DFT results

Formula  Space group  System  Method  Result
NbW  I4_1/amd, tetragonal  -3% equibiaxial strain in (110)  SevenNet-l3i5 (machine-learned potential)  V/N 16.7 Å³ per atom
Sr3MgPtO6  R-3c, rhombohedral  -  DFT-PBE  ΔEf -2.27 eV atom⁻¹